Q: What does r2SCAN meta-GGA give for orthorhombic Y2PdCdAl4 (space group Amm2)?
A: The EPC constant λ is 0.326 and the electron mean free path λ (300 K) is 6.938 nm.

Q: What does r2SCAN meta-GGA give for orthorhombic LaPtPdAu (space group Pmmm)?
A: The EPC constant λ is 0.193 and the electron mean free path λ (300 K) is 23.34 nm.

Q: What does r2SCAN meta-GGA give for HfTi2IrAu2Al3 (space group Amm2)?
A: The EPC constant λ is 0.367 and the electron mean free path λ (300 K) is 4.035 nm.

Task: estimate the r2SCAN meta-GGA result for monoclinic HfIn (space group P21/m) (cell parameters taken from NbIn).
Answer: EPC constant λ 0.631 and electron mean free path λ (300 K) 3.285 nm

Q: What does r2SCAN meta-GGA give for orthorhombic PdNi3Si4 (space group Amm2) ((100) plane strained biaxially by +1%)?
A: The EPC constant λ is 0.303 and the electron mean free path λ (300 K) is 11.35 nm.

Task: estimate the r2SCAN meta-GGA result for HfPdAgAl (space group F-43m).
Answer: EPC constant λ 0.551 and electron mean free path λ (300 K) 4.656 nm

Q: What does DFT (PBEsol) give for cubic CaYAgIn (space group F-43m) (remark: doubtful: two programs disagree under PBEsol)?
A: The EPC constant λ is 0.505.

Q: What does r2SCAN meta-GGA give for cubic ScIrAg6 (space group Fm-3m)?
A: The EPC constant λ is 0.303 and the electron mean free path λ (300 K) is 5.091 nm.

Task: estimate the r2SCAN meta-GGA result for MgSnCu4 (space group F-43m).
Answer: EPC constant λ 0.145 and electron mean free path λ (300 K) 25.17 nm

Task: estimate the r2SCAN meta-GGA result for monoclinic ZrNbTi2Si4 (space group Pm).
Answer: EPC constant λ 0.365 and electron mean free path λ (300 K) 5.949 nm

Q: What does r2SCAN meta-GGA give for W3Ti (space group Ama2) (on the lattice of W3Mo)?
A: The EPC constant λ is 0.893 and the electron mean free path λ (300 K) is 1.760 nm.

Task: estimate the DFT (PBEsol) result for cubic LiMgPdSn (space group F-43m).
Answer: EPC constant λ 0.287 and electron mean free path λ (300 K) 15.30 nm

Q: What does r2SCAN meta-GGA give for monoclinic Zr3TiSi4 (space group Pm)?
A: The EPC constant λ is 0.147 and the electron mean free path λ (300 K) is 15.30 nm.

Task: estimate the r2SCAN meta-GGA result for HfTi2Au2NiAl3 (space group Amm2) (remark: doubtful).
Answer: EPC constant λ 0.424 and electron mean free path λ (300 K) 2.641 nm

Task: estimate the DFT (PBEsol) result for trigonal Ga2NP (space group P3m1) ((10-10) plane strained biaxially by +2.4%) (remark: doubtful).
Answer: EPC constant λ 0.137 and electron mean free path λ (300 K) 28.03 nm

Task: estimate the r2SCAN meta-GGA result for orthorhombic VIr (space group Cmcm) (remark: doubtful).
Answer: EPC constant λ 0.308 and electron mean free path λ (300 K) 12.75 nm

Task: estimate the r2SCAN meta-GGA result for orthorhombic PtNiGeSi (space group Pmn21).
Answer: EPC constant λ 0.322 and electron mean free path λ (300 K) 8.577 nm

Task: estimate the r2SCAN meta-GGA result for B31 nickel monosilicide (-1% uniaxial deformation along [001]).
Answer: EPC constant λ 0.219 and electron mean free path λ (300 K) 15.15 nm

Task: estimate the DFT (PBEsol) result for orthorhombic Ti2Zn2Sn (space group Cmmm) (cell parameters taken from Sc2Zn2Sn).
Answer: EPC constant λ 0.433 and electron mean free path λ (300 K) 2.328 nm

Task: estimate the DFT (PBEsol) result for cubic Nb2MoRu (space group Fm-3m).
Answer: EPC constant λ 0.300 and electron mean free path λ (300 K) 13.87 nm

Task: estimate the r2SCAN meta-GGA result for orthorhombic molybdenum diphosphide (space group Cmc21) (+6.75% [001]/[010] shear strain) (remark: doubtful).
Answer: EPC constant λ 0.180 and electron mean free path λ (300 K) 15.26 nm

Q: What does r2SCAN meta-GGA give for W7Ir (space group Pm-3)?
A: The EPC constant λ is 0.743 and the electron mean free path λ (300 K) is 3.430 nm.

Q: What does DFT (PBEsol) give for orthorhombic SrAuZn (space group Imma) (cell parameters taken from SrRhZn)?
A: The EPC constant λ is 0.477 and the electron mean free path λ (300 K) is 6.342 nm.

Task: estimate the r2SCAN meta-GGA result for cubic Zr3Ga (space group Pm-3m) (remark: doubtful: two programs disagree under PBEsol).
Answer: EPC constant λ 0.466